Calculated properties

r2SCAN gives the (01-13) surface of Co3Ni2BeGe3 [P3m1] a surface energy per unit area of 1.08 J m⁻².
r2SCAN gives monoclinic Ti4GeSi3 [P21/m] a net magnetic moment μ of 0.00 μB/atom.
r²SCAN+rVV10 gives orthorhombic Sn3O2F2 [Pnma] a mean atomic volume of 17.3 Å^3/atom.
r2SCAN gives cubic Nd3Cu3Sb4 [I-43d] (remark: 4f moments left out) a net magnetic moment μ of 0.00 μB/atom.
HSE06+D3 predicts that trigonal Cd(OH)F [P-3m1] has a mean atomic volume of 11.6 Å^3/atom.
r2SCAN predicts that the (001) surface of monoclinic Fe2Pd5Pt2 [Cm] has a surface energy per unit area of 1.62 J m⁻².
r²SCAN+rVV10 gives SrBi2Se4 [Imma] a formation enthalpy of -0.94 eV atom⁻¹.
r²SCAN+rVV10 predicts that Ca2MnIn2As2Te2 [P63/mmc] has a shear modulus of 32 GPa and a Young modulus of 79 GPa.
r2SCAN predicts that rhombohedral InB4O6 [R-3] has a formation enthalpy of -2.19 eV atom⁻¹.
r²SCAN+rVV10 gives trigonal In3SbTe2 [P-3m1] a net magnetic moment μ of 0.00 μB/atom.
r2SCAN gives orthorhombic Sc4GeSe3 [Pnnm] a formation enthalpy of -1.66 eV atom⁻¹.
r2SCAN predicts that monoclinic Ir10Cu2Au16Be12Cd2Al3 [Cm] has a B0 of 175 GPa.
r2SCAN gives hexagonal Ta2OsAl3 [P63/mmc] a degree of current spin polarization (negative when minority-spin dominated) of 0.00 %, a minimum plasma frequency over all directions of 3.44 eV, a plasma frequency maximized over polarization directions of 3.58 eV, a resistivity–mean free path product of 15.1 10⁻¹⁶ Ω m², a product of bulk resistivity and mean free path along the most favourable axis of 15.1 10⁻¹⁶ Ω m² and a ρ × λ (worst-case axis) of 15.2 10⁻¹⁶ Ω m².
r2SCAN gives monoclinic Li4Sc3Zr7Co8Cu3Sn6Sb4 [Cm] a density of 7.44 g/cm3, an E_hull (compound itself excluded from the hull) of 74 meV atom⁻¹ and an atomization energy per atom of 4.45 eV atom⁻¹.
r2SCAN predicts that Sr2Th3Sn3C [P63/mcm] has a B0 of 62 GPa.
r²SCAN+rVV10 predicts that monoclinic Ba2NdAlO5 [P21] (remark: 4f moments left out) has a net magnetic moment μ of 0.00 μB/atom.
HSE06 gives monoclinic Ca15MgBi8I8 [Pc] a calculated band gap of 1.60 eV.
DD-r²SCANH with spin-orbit coupling gives orthorhombic Sr2La2Sc2O7S [Cmmm] a difference between the lowest direct and fundamental band gaps (E_dir − Eg) in DD-r2SCANH of 0.00 eV.
HSEsol predicts that Cs17LiPr18S36 [P3m1] (remark: 4f moments left out) has a net magnetic moment μ of 0.00 μB/atom.
r2SCAN gives tetragonal BaMn3Co8Sn3Sb2 [P4/mmm] a formation enthalpy of -0.19 eV atom⁻¹.
r2SCAN predicts that Tl2SiF6 [P63mc] has a formation enthalpy of -2.87 eV atom⁻¹.
r2SCAN gives the (21-1) surface of monoclinic Lu8O11 [Cc] (remark: may be polar) a surface energy per unit area of 1.09 J m⁻².
r²SCAN+rVV10 predicts that monoclinic Hg3Zn3Se4S2 [C2] has a shear modulus of 21 GPa and a Young modulus of 55 GPa.
r2SCAN predicts that cubic BeGa2O4 [Fd-3m] has a density of 5.62 g/cm3, an E_hull (compound itself excluded from the hull) of 99 meV atom⁻¹ and an atomization energy per atom of 5.22 eV atom⁻¹.